Computed values

- TaNbGeSi3 [P4mm], (110) surface: r2SCAN meta-GGA workfunction 4.08 eV
- Cs8AuIn5Ga6 [R-3c], temperature: 300: Boltzmann equation in PET-MAD, on a structure that the potential relaxed and DFT didn't average κ$_L$ at 300 K (MLIP, BTE) 0.31 W/(m·K), lattice thermal conductivity along the most conductive direction at 300 K from the Boltzmann transport equation with a machine-learned potential 0.31 W/(m·K), phonon thermal conductivity κ$_{ph}$ in the direction where it is lowest, from the Boltzmann equation with an ML potential at 300 K 0.31 W/(m·K), lattice thermal conductivity anisotropy ratio κ$_{max}$/κ$_{min}$ at 300 K (BTE, machine-learned potential) 1.00, average isotopically pure lattice thermal conductivity at 300 K (BTE, machine-learning potential) 0.31 W/(m·K), mode-averaged relative phonon linewidth ⟨Γ/ω⟩ (MLFF + BTE, 300 K) 4.75 %
- InScAg$_2$S$_4$ [Imma, #74], (010) surface plane: r2SCAN meta-GGA surface energy per unit area 0.53 J/m²
- PbCa$_2$ [Pnma, #62]: HSE06 hybrid DFT computed minimum direct band gap 0.43 eV, ρ 4.81 g cm⁻³, ΔE vs. competing phases -82 meV per atom [measured: band gap 0.46 eV (PbCl2 type)]
- Be$_2$NiCo [P4/mmm, #123], (100) surface plane, spin polarization neglected: r2SCAN meta-GGA surface energy per unit area 2.93 J/m²
- SrLaBi2S4F2 [P4mm]: r2SCAN meta-GGA ρ 6.04 g cm⁻³, ΔE vs. competing phases 47 meV per atom, D(E$_F$) 0.24 per eV per atom
- Ti$_4$SiN$_3$ [R-3m, #166]: r²SCAN with the coupling to phonons electronic specific heat coefficient γ calculated with r2SCAN 10.99 mJ/(mol K²)
- Ir$_7$OsSc$_4$Lu$_4$ [P-43m, #215]: r2SCAN meta-GGA r2SCAN electron-phonon resistivity at 300 K in the lowest-resistivity direction 3.17 μΩ-cm, resistivity anisotropy ρ$_{max}$/ρ$_{min}$ (r2SCAN) 1.00, r2SCAN electron-phonon resistivity at 77 K in the Ziman approximation 0.53 μΩ-cm, temperature coefficient of resistivity (TCR) due to electron-phonon scattering at 300 K, calculated with r2SCAN 0.361 % per K, Drude relaxation time at 300 K (r2SCAN) 85.7 fs, unscreened plasma frequency ω$_p$ from the r²SCAN functional 4.24 eV
- ScAgBa$_2$O$_4$ [P4/mmm, #123]: r2SCAN meta-GGA net magnetic moment μ 0.00 Bohr magnetons per atom
- schafarzikite-type ZnSb$_2$O$_4$: HSE06 hybrid DFT computed minimum direct band gap 3.57 eV
- Re$_2$MoN$_2$ [R-3m, #166]: r²SCAN, with independent particles film extinction coefficient at 365 nm 2.51, thin-film refractive index (n) at λ = 365 nm 3.21
- Ca$_2$Fe$_3$SbP$_6$O$_{24}$ [R3, #146]: r²SCAN+U net magnetic moment μ 0.14 Bohr magnetons per atom
- CdPa$_2$C [P6$_3$/mmc, #194]: r²SCAN, intrinsic part, bands filled at 300 K spin-Hall conductivity (SHC) at the r²SCAN level -13 ħ/e S/cm, SHC for spin along the spin-current direction (r2SCAN) 329 ħ/e S/cm
- HfSi$_2$O$_6$ [C2, #5]: r2SCAN meta-GGA heat of formation -3.16 eV per atom
- Al$_2$MgSiAs$_4$ [Pmc2$_1$, #26]: r2SCAN meta-GGA net magnetic moment μ 0.00 Bohr magnetons per atom
- rutile SnO$_2$ [P4$_2$/mnm, #136]: Slack's formula on r²SCAN's elastic constants phonon thermal conductivity at T = 300 K (Slack model) 18.2 W/(m·K) [measured: thermal conductivity 0.295 W/(cm K) (ceramic, 338.2 K, 98 wt% SnO2, bulk density 6.5 g/cm3)]